Calculated properties

compound	theory	remark	result
amorphous Ta83Al17 oxide	r2SCAN meta-GGA	a learned potential made the glass	static dielectric constant 16.2
a-Pb$_{0.5}$Zr$_{0.5}$O$_{1.5}$	r2SCAN meta-GGA	a learned potential made the glass	static dielectric constant 22.2
a-As$_{0.4}$Te$_{0.45}$Se$_{0.15}$	r2SCAN+rVV10	a learned potential made the glass	density ρ 5.178 g/cm³; elastic modulus (E) 18.5 GPa; mean coordination 2.45; bond length (mean) 2.601 Å; ΔE$_{f}$ 0.0823 eV per atom
Fe$_{0.32}$Co$_{0.29}$Hf$_{0.1}$B$_{0.29}$ amorphous alloy	r2SCAN meta-GGA	a learned potential made the glass	density ρ 8.869 g/cm³; mean coordination 11.9; bond length (mean) 2.459 Å; ΔE$_{f}$ -0.119 eV per atom
W$_{0.61}$Si$_{0.1}$B$_{0.29}$ amorphous alloy	r2SCAN meta-GGA	a learned potential made the glass	density ρ 15.11 g/cm³; mean coordination 11.3; bond length (mean) 2.635 Å; ΔE$_{f}$ 0.0786 eV per atom
a-Ge$_{0.3}$Te$_{0.37}$S$_{0.33}$	r2SCAN with HSE06's shift	a learned potential made the glass; this method failed a lab check: Tauc gap, between like materials	theoretical optical gap E$_{opt}$ from Tauc extrapolation 0.843 eV
amorphous silicon oxynitride (N/(N+O) = 0.2)	HSE06 hybrid DFT	a learned potential made the glass	theoretical bandgap with tail states 4.84 eV
a-Si$_{0.62}$B$_{0.26}$Li$_{0.12}$O$_{1.69}$	r2SCAN with HSE06's shift	a learned potential made the glass	theoretical optical gap E$_{opt}$ from Tauc extrapolation 7.61 eV; refractive index (633 nm) 1.512